Calculated properties

At the HSE06+D3 level, CuSiPS (R3m, rhombohedral) shows a mean atomic volume of 17.2 A^3/atom.